Simulation summary

1. Cd₂S₂SeTe₃Zn₄ (#8): DFT-PBEsol calculated band-gap energy 0.67 eV
2. As₂F₂OSr₂Ti₂ (100) (#139), 8.0 Å thick film: DFT-PBEsol valence band maximum below the vacuum level 2.85 eV
3. stannite-type Cu₂GeS₄Zn, silicon dopant on a germanium site (Si_Ge), substitution level 1/5: DFT-HSE06 energy of substitution -0.91 eV
4. Bi₂CuIn₂ (#15), silver dopant on an indium site (Ag_In), substitution level 1/12: SOGGA (remark: doubtful: it includes the strain energy of another functional's geometry) energy of substitution 0.34 eV
5. AsLa₂Se (110) (#123), 9.1 Å thick film: optB88-vdW (remark: doubtful) N(E) within ~0.2 eV of E_F 0.319 states/eV per atom
6. MoS₃SeTi (#160), neutral oxygen interstitial (Oᵢ), simulation box of 24 atoms: GFN1-xTB (tight binding) (remark: doubtful: it relaxed to a cell whose proportions differ from the given one's by over 8%) N(E) within ~0.4 eV of E_F 0.459 states/eV per atom
7. MnNi₉Pt₂ (0001) (#164), 6.2 Å thick film: DFT-r2SCAN (remark: doubtful: it includes the strain energy of another functional's geometry) surface energy per unit area 1.72 J/m²
8. MnPt₅ (#12): r2SCAN+rVV10 (remark: not the ground state) magnetic moment per atom 0.78 μB per atom
9. As₂S₂Se, zinc dopant on an arsenic site (Zn_As) (site 2 of 2) in a sheet, substitution level 1/8: DFT-PBEsol electron affinity 5.48 eV
10. Ba₂CaS₃ (#164), antimony dopant on a sulfur site (Sb_S) (next to 3 Ba and 3 Ca), substitution level 1/12: HLE17 total spin magnetic moment of the cell 1 μ_B, highest spin magnetic moment among all atomic sites 0.326 μ_B
11. ordered Hf₀.₅Zr₂.₅Ru₂ (110) (#123), 6.9 Å thick film: TASK N(E) within ~0.2 eV of E_F 0.762 states/eV per atom
12. Ag₂Cu (#164), lithium dopant on a silver site (Li_Ag) (site 1 of 3), substitution level 1/24: DFT-r2SCAN N(E) within ~0.4 eV of E_F 0.271 states/eV per atom
13. CGeMn₃ (#140), oxygen dopant on a carbon site (O_C), substitution level 1/8: DFT-PBEsol (remark: doubtful) N(E) within ~0.4 eV of E_F 0.696 states/eV per atom, spin polarization ratio near the Fermi energy -6.42 %, total spin magnetic moment of the cell 7.13 μ_B, highest spin magnetic moment among all atomic sites 1.998 μ_B
14. As₂B₄PSb (#25), neutral vacant phosphorus site (Va_P), 32-site supercell, all Δμ = 0 relative to the elemental phases: DFT-HSE06 (remark: doubtful: it includes the strain energy of another functional's geometry) defect formation enthalpy ΔH_f 6.24 eV
15. MoNb₃TaW₃ (#160), vanadium dopant on a tantalum site, substitution level 1/4: r2SCAN+SOC N(E) within ~0.4 eV of E_F 0.738 states/eV per atom
16. AlMo₆Pt (#115), neutral oxygen interstitial (Oᵢ), simulation box of 32 atoms: DFT-r2SCAN maximum displacement of a host atom from its unrelaxed position 0.258 Å
17. CaINSr (#186), neutral vacant iodine site (Va_I), simulation box of 32 atoms: DFT-HSE06 (remark: doubtful: the run may have ended in a false, metastable or unconverged electronic or spin state) calculated widest DOS gap near the Fermi level E_F 1.438 eV, calculated gap between the highest occupied and lowest unoccupied levels 0.000 eV, total spin magnetic moment of the cell 0.500 μ_B, highest spin magnetic moment among all atomic sites 0.010 μ_B
18. HgNaO₄P (#63), fluorine dopant on an oxygen site (F_O) (site 2 of 2), substitution level 1/16: DFT-PBEsol energy of substitution 0.03 eV
19. AgPd₁₄Sc (#123), neutral antisite scandium on the palladium sublattice (Sc_Pd) (site 3 of 5), simulation box of 32 atoms: DFT-r2SCAN N(E) within ~0.4 eV of E_F 0.972 states/eV per atom
20. MgSb₄Te₇ (#164), tin dopant on an antimony site (Sn_Sb) (site 2 of 2), substitution level 1/12: HSE06+D3(BJ) calculated gap between the highest occupied and lowest unoccupied levels 0.000 eV
21. FeC6Sn2N6 (P-3), sheet, 1 layer: revTPSS valence band maximum below the vacuum level 5.52 eV
22. AlCoTi (100) (#107), 7.0 Å thick film: EAM (force field) surface energy per unit area 1.53 J/m²
23. AgCoLa₂ (010) (#11), 6.7 Å thick film: PET-OMat-S (machine-learned potential) surface energy per unit area 0.58 J/m²
24. Ga₂GeMgO₆ (100) (#15), 8.3 Å thick film: DFT-HSE06 valence band maximum below the vacuum level 8.47 eV
25. CmPd₃ (111) (#221), 9.4 Å thick film: DFT-PBEsol (remark: not the ground state) average distance from each atom to its closest neighbor 2.819 Å, film thickness measured between the outermost atomic centers 7.267 Å, minimum interatomic distance 2.802 Å
26. Ca₃In₄Ni₄ (#217): DFT-PBEsol bulk modulus 75 GPa
27. D023 Al₃Zr (100) (#139), 8.0 Å thick film: DFT-r2SCAN work function Φ 4.31 eV; vs lab value: Al3Zr (phase not stated): work function 3.31 eV (1400 K, approximate)
28. Fe5Al4Si (P4/mmm), (110) surface, 4.0 Å film: DFT-HSE06 (remark: doubtful) N(E) within ~0.2 eV of E_F 0.177 states/eV per atom
29. AsBiNa₆ (#187): DFT-HSE06 calculated band-gap energy 0.27 eV
30. Au₂CaZn₅ (010) (#71), 11.1 Å thick film: vdW-DF-C09 (remark: doubtful: it includes the strain energy of another functional's geometry) surface energy per unit area 1.41 J/m²
31. Pt6Cu8SnPb (P-1): SevenNet-l3i5 (machine-learned potential) bulk modulus 143 GPa
32. AsMnMo (#216): PET-OMat-S (machine-learned potential) wavenumber of the lowest-lying optical phonon at the Brillouin zone centre (negative if imaginary) 204.3 cm⁻¹